rev-vdW-DF2 predicts that the band of the Si-O stretch of OH bonded to Si (mixed with the motion of the slab's own bonds; the lower in wavenumber of 2 such; one mode per cell) at the reacting site before the step O-H* + SiH2I2 → O-SiH2I* + HI on amorphous SiO2 with 4.1 OH per nm² (1.5 nm² cell) (remark: not checked against measurements; one small patch, and a learned potential made the glass; less sure, as it couples to atoms that were held) has an infrared intensity (per cell, field normal to the surface) of 1.5 km/mol.

r2SCAN+rVV10 predicts that the band of the symmetric C-H stretch of CH3 bonded to N (3 modes per cell) at the reacting site after the step Si-H* + Hf(NEtMe)4 → Si-Hf(NEtMe)3* + HNEtMe on Si(111), with one H on each top Si atom (1.2 nm² cell) (remark: not checked against measurements; this method's intensities are noisy on Si and Ge, and weak ones by twofold or more; the product may have lower forms) has an infrared intensity (per cell, field normal to the surface) of 3.8 km/mol.

rev-vdW-DF2 gives the band of the symmetric N-H stretch of NH2 bonded to Si (one mode per cell) at the reacting site after the step N-H* + MoF6 → N-MoF5* + HF on β-Si3N4(0001) with 6.0 NH2 and 6.0 NH per nm² (1.5 nm² cell) (remark: not checked against measurements; the product may have lower forms) an infrared intensity (per cell, field normal to the surface) of 5.6 km/mol.

r2SCAN+rVV10 gives the band of the wag of NH2 bonded to Al and Hf (mixed with the twist of NH2 bonded to Al and Hf; 2 modes per cell) at the reacting site after the step N-H* + Hf(NEtMe)4 → N-Hf(NEtMe)3* + HNEtMe on AlN(10-10) with all Al on-top sites singly occupied by NH2 and all N on-top sites by H (0.9 nm² cell) (remark: not checked against measurements; noisy force constants; the product may have lower forms) an infrared intensity (per cell, field normal to the surface) of 62 km/mol.

PBEsol gives the band of the rock of CH2 bonded to C and S (mixed with the rock of CH3 bonded to C; one mode per cell) at the reacting site after the step OH* + EtSH → SEt* + H2O on hydroxylated m-HfO2(-111) with 2.3 terminal and 2.3 bridging OH groups per nm² (1.3 nm² cell) (remark: not checked against measurements; the product may have lower forms) an infrared intensity (per cell, field normal to the surface) of 2.8 km/mol.

rev-vdW-DF2 predicts that the band of the C-C stretch of CH bonded to two C and Hf (mixed with the bend of CH bonded to two C and Hf; the 4th highest in wavenumber of 4 such; one mode per cell) at the reacting site after the step O-H* + Hf(MeCp)2Me(OMe) → O-Hf(MeCp)2(OMe)* + CH4 on hydroxylated α-Al2O3(0001), with 15.3 bridging OH per nm² (1.4 nm² cell) (remark: not checked against measurements; the product may have lower forms) has an infrared intensity (per cell, field normal to the surface) of 0.1 km/mol.